{"formula": "InGaZnO4 (amorphous, quench rate = 3 K/ps)", "case": "O atom (bonded to 1 In, 1 Ga and 1 Zn; 2.86 Å from the defect) at interstitial H (charge -1; as H on metal; nearest metals In at 1.8 Å, Zn at 2.5 Å, Ga at 2.9 Å, In at 3.1 Å and Ga at 3.1 Å)", "xc": "HSE06 on r2SCAN geometries", "remark": "such values missed their lab check; a learned potential made the glass; usually not the lowest form at this charge; includes a lasting rearrangement of the glass", "C_Q(¹⁷O) [MHz]": -3.83}
{"formula": "amorphous In-Zn oxide (In:Zn = 2:1)", "case": "O atom (bonded to 3 In and 1 Zn; 3.44 Å from the defect) at interstitial H (charge -1; as H on metal; nearest metals In at 1.9 Å, In at 2.0 Å, In at 2.2 Å, In at 3.0 Å and Zn at 3.3 Å)", "xc": "LAK on r2SCAN geometries", "remark": "such values missed their lab check; a learned potential made the glass; usually not the lowest form at this charge; includes a lasting rearrangement of the glass", "C_Q(¹⁷O) [MHz]": 2.66}
{"formula": "amorphous In-Ga-Zn-O (In:Ga:Zn = 2:3:1)", "case": "O atom (bonded to 3 In; 2.62 Å from the defect) at an O vacancy with one H 3.4 Å away (charge -1; as H on metal; the missing O was bonded to 2 In, 1 Ga and 1 Zn; the metals nearest to the vacant site are In at 1.5 Å, In at 1.8 Å, In at 2.6 Å, In at 2.8 Å and Ga at 3.4 Å)", "xc": "LAK on r2SCAN geometries", "remark": "such values missed their lab check; a learned potential made the glass; metals trap two of the electrons, and in HSE06 such forms are almost never as stable as charge +1", "C_Q(¹⁷O) [MHz]": 5.17}
{"formula": "amorphous In-Ga-Zn oxide (In:Ga:Zn = 1:4:1)", "case": "O atom (bonded to 1 In and 2 Ga; 3.93 Å from the defect) at an O vacancy (charge 0; the missing O was bonded to 1 In, 1 Ga and 1 Zn; nearest metals Ga at 1.5 Å, In at 1.8 Å, Zn at 2.5 Å, Ga at 3.3 Å and Ga at 3.5 Å)", "xc": "HSE06 on r2SCAN geometries", "remark": "such values missed their lab check; a learned potential made the glass", "C_Q(¹⁷O) [MHz]": 4.08}
{"formula": "amorphous In-Ga-Zn-O (In:Ga:Zn = 2:1:3)", "case": "O atom (bonded to 1 In, 1 Ga and 1 Zn; 3.99 Å from the defect) at interstitial H (charge -1; as H on metal; nearest metals Zn at 1.7 Å, In at 1.9 Å, Zn at 2.9 Å, Zn at 3.4 Å and Ga at 3.5 Å)", "xc": "r2SCAN", "remark": "such values missed their lab check; a learned potential made the glass; usually not the lowest form at this charge; includes a lasting rearrangement of the glass", "C_Q(¹⁷O) [MHz]": 4.58, "EFG asymmetry parameter η": 0.85}
{"formula": "amorphous In-Ga-Zn oxide (In:Ga:Zn = 4:2:3)", "case": "O atom (bonded to 1 In and 3 Zn; 2.96 Å from the defect) at an O vacancy holding two H (charge 0; as two H on metals; the missing O was bonded to 1 In, 1 Ga and 2 Zn; nearest metals Ga at 1.6 Å, Zn at 1.9 Å, In at 2.5 Å, Zn at 2.7 Å and Zn at 3.4 Å)", "xc": "HSE06 on r2SCAN geometries", "remark": "such values missed their lab check; a learned potential made the glass", "C_Q(¹⁷O) [MHz]": 1.80}
{"formula": "amorphous In-Ga-Zn oxide (In:Ga:Zn = 3:2:1)", "case": "O atom (bonded to 2 In and 1 Ga at 1.87 to 2.37 Å), defect-free, quenched sample 6", "xc": "r2SCAN with semicore states", "remark": "such values missed their lab check; a learned potential made the glass", "C_Q(¹⁷O) [MHz]": 4.12}
{"formula": "Ga2O3 in the amorphous state", "case": "O atom (bonded to 3 Ga; 2.96 Å from the defect) at an O vacancy holding one H (charge +1; as H on metal; the missing O was bonded to 3 Ga; nearest metals Ga at 1.7 Å, Ga at 1.9 Å, Ga at 2.3 Å, Ga at 3.0 Å and Ga at 3.7 Å)", "xc": "LAK on r2SCAN geometries", "remark": "such values missed their lab check; a learned potential made the glass", "C_Q(¹⁷O) [MHz]": 5.96}
{"formula": "amorphous In-Ga-Zn oxide (In:Ga:Zn = 3:1:2)", "case": "O atom (bonded to 4 In; to 3 In without the defect; 2.63 Å from the defect) at an O vacancy with one H 2.0 Å away (charge -1; as H on metal; the missing O was bonded to 3 In; the metals nearest to the vacant site are In at 1.7 Å, In at 1.7 Å, In at 2.2 Å, Ga at 3.6 Å and Ga at 3.6 Å)", "xc": "HSE06 on r2SCAN geometries", "remark": "such values missed their lab check; a learned potential made the glass; metals trap two of the electrons, and in HSE06 such forms are almost never as stable as charge +1", "C_Q(¹⁷O) [MHz]": 3.57}
{"formula": "a-InGaO (In:Ga = 1:2)", "case": "O atom (bonded to 3 Ga at 1.89 to 1.96 Å), pristine, quenched model 8", "xc": "LAK on r2SCAN geometries", "remark": "such values missed their lab check; a learned potential made the glass", "C_Q(¹⁷O) [MHz]": 3.96}
{"formula": "a-GaZnO (Ga:Zn = 1:5)", "case": "O atom (bonded to 4 Zn at 1.87 to 2.27 Å), pristine, quenched model 6", "xc": "LAK on r2SCAN geometries", "remark": "such values missed their lab check; a learned potential made the glass", "C_Q(¹⁷O) [MHz]": -2.93}
{"formula": "amorphous In-Ga oxide (In:Ga = 1:5)", "case": "O atom (bonded to 2 In and 2 Ga at 1.91 to 2.36 Å), defect-free, quenched sample 4", "xc": "LAK on r2SCAN geometries", "remark": "such values missed their lab check; a learned potential made the glass; the sign means little, as η is near 1", "C_Q(¹⁷O) [MHz]": -1.56}
{"formula": "amorphous In-Ga oxide (In:Ga = 2:1)", "case": "O atom (bonded to 2 In and 2 Ga; 3.35 Å from the defect) at an O vacancy (charge +2; the missing O was bonded to 2 In and 1 Ga; nearest metals Ga at 2.6 Å, In at 2.6 Å, In at 2.8 Å, In at 3.2 Å and In at 3.4 Å)", "xc": "HSE06 on r2SCAN geometries", "remark": "such values missed their lab check; a learned potential made the glass; includes a lasting rearrangement of the glass", "C_Q(¹⁷O) [MHz]": 2.72}
{"formula": "a-InZnO (In:Zn = 5:1)", "case": "O atom (neighbours Zn at 2.00 Å (which has 5 O), In at 2.09 Å (6 O), In at 2.12 Å (6 O); 2.66 Å from the defect) at an O vacancy (charge +2; the missing O was bonded to 4 In; nearest metals In at 2.0 Å, In at 2.5 Å, In at 2.9 Å, In at 3.0 Å and Zn at 3.2 Å)", "xc": "r2SCAN", "remark": "such values missed their lab check; a learned potential made the glass; includes a lasting rearrangement of the glass", "C_Q(¹⁷O) [MHz]": -2.24, "EFG asymmetry parameter η": 0.79}
{"formula": "amorphous In-Ga-Zn oxide (In:Ga:Zn = 1:1:2)", "case": "O atom (bonded to 1 In and 2 Ga; 3.57 Å from the defect) at an O vacancy with one H 2.4 Å away (charge -1; as H on metal; the missing O was bonded to 1 In, 1 Ga and 2 Zn; the metals nearest to the vacant site are Zn at 1.5 Å, Zn at 1.6 Å, In at 2.0 Å, Ga at 3.0 Å and Ga at 3.6 Å)", "xc": "r2SCAN", "remark": "such values missed their lab check; a learned potential made the glass; it may ionize in a larger cell; metals trap two of the electrons, and in HSE06 such forms are almost never as stable as charge +1; includes a lasting rearrangement of the glass", "C_Q(¹⁷O) [MHz]": 4.08, "EFG asymmetry parameter η": 0.84}
{"formula": "a-GaZnO (Ga:Zn = 2:1)", "case": "O atom (bonded to 3 Ga; 2.87 Å from the defect) at an O vacancy (charge 0; the missing O was bonded to 2 Ga and 1 Zn; nearest metals Ga at 1.2 Å, Ga at 1.5 Å, Zn at 2.7 Å, Ga at 3.5 Å and Zn at 3.6 Å)", "xc": "HSE06 on r2SCAN geometries", "remark": "such values missed their lab check; a learned potential made the glass; includes a lasting rearrangement of the glass", "C_Q(¹⁷O) [MHz]": 6.00}
{"formula": "amorphous In-Ga-Zn oxide (In:Ga:Zn = 4:1:1)", "case": "O atom (bonded to 2 In and 1 Ga; 3.06 Å from the defect) at an O vacancy with one H 3.7 Å away (charge -1; as H on metal; the missing O was bonded to 4 In; the metals nearest to the vacant site are Ga at 1.7 Å, In at 1.7 Å, In at 1.8 Å, In at 3.2 Å and Zn at 3.6 Å)", "xc": "r2SCAN", "remark": "such values missed their lab check; a learned potential made the glass; it may ionize in a larger cell; metals trap two of the electrons, and in HSE06 such forms are almost never as stable as charge +1; the sign means little, as η is near 1", "C_Q(¹⁷O) [MHz]": -3.48, "EFG asymmetry parameter η": 0.95}
{"formula": "a-InZnO (In:Zn = 1:1)", "case": "O atom (bonded to 2 In and 1 Zn; to 3 In and 1 Zn without the defect; 1.62 Å from the defect) at an O vacancy holding two H (charge +2; as one H on metal and a hydroxyl; the missing O was bonded to 2 In and 2 Zn; nearest metals Zn at 1.9 Å, In at 2.1 Å, Zn at 2.6 Å, In at 3.0 Å and In at 3.6 Å)", "xc": "HSE06 on r2SCAN geometries", "remark": "such values missed their lab check; a learned potential made the glass", "C_Q(¹⁷O) [MHz]": 3.19}
{"formula": "amorphous In-Ga-Zn oxide (In:Ga:Zn = 10:1:1)", "case": "O atom (bonded to 4 In at 2.07 to 2.30 Å), defect-free, quenched sample 5", "xc": "r2SCAN with semicore states", "remark": "such values missed their lab check; a learned potential made the glass", "C_Q(¹⁷O) [MHz]": -2.64}
{"formula": "a-InGaO (In:Ga = 3:1)", "case": "O atom (bonded to 2 In and 1 Ga; 3.49 Å from the defect) at interstitial H (charge -1; as a hydroxyl; nearest metals In at 2.3 Å, In at 2.4 Å, In at 2.7 Å, In at 2.9 Å and In at 2.9 Å)", "xc": "HSE06 on r2SCAN geometries", "remark": "such values missed their lab check; a learned potential made the glass; metals trap two of the electrons, and in HSE06 such forms are almost never as stable as charge +1", "C_Q(¹⁷O) [MHz]": 5.96}
{"formula": "amorphous In-Ga-Zn oxide (In:Ga:Zn = 1:2:1)", "case": "O atom (bonded to 1 In and 2 Ga; 3.76 Å from the defect) at interstitial H (charge +1; as a hydroxyl; nearest metals Ga at 2.4 Å, Zn at 2.6 Å, Ga at 2.7 Å, Ga at 3.3 Å and In at 3.4 Å)", "xc": "LAK on r2SCAN geometries", "remark": "such values missed their lab check; a learned potential made the glass", "C_Q(¹⁷O) [MHz]": 5.56}
{"formula": "a-GaZnO (Ga:Zn = 1:1)", "case": "O atom (bonded to 2 Ga and 1 Zn at 1.88 to 2.00 Å), pristine, quenched model 7", "xc": "r2SCAN with semicore states", "remark": "such values missed their lab check; a learned potential made the glass", "C_Q(¹⁷O) [MHz]": 4.08}
{"formula": "a-InGaO (In:Ga = 1:1)", "case": "O atom (bonded to 2 In and 1 Ga; 3.55 Å from the defect) at an O vacancy (charge 0; the missing O was bonded to 3 In and 1 Ga; nearest metals In at 1.7 Å, In at 2.0 Å, In at 2.4 Å, Ga at 2.4 Å and Ga at 3.4 Å)", "xc": "r2SCAN", "remark": "such values missed their lab check; a learned potential made the glass", "C_Q(¹⁷O) [MHz]": 5.95, "EFG asymmetry parameter η": 0.12}
{"formula": "a-GaZnO (Ga:Zn = 5:1)", "case": "O atom (neighbours Ga at 1.89 Å (which has 4 O), Ga at 1.93 Å (4 O), Ga at 2.07 Å (4 O); 3.15 Å from the defect) at an O vacancy (charge +2; the missing O was bonded to 2 Ga and 2 Zn; nearest metals Ga at 2.2 Å, Ga at 2.4 Å, Zn at 2.5 Å, Zn at 2.8 Å and Ga at 3.4 Å)", "xc": "HSE06 on r2SCAN geometries", "remark": "such values missed their lab check; a learned potential made the glass", "C_Q(¹⁷O) [MHz]": 6.21, "EFG asymmetry parameter η": 0.43}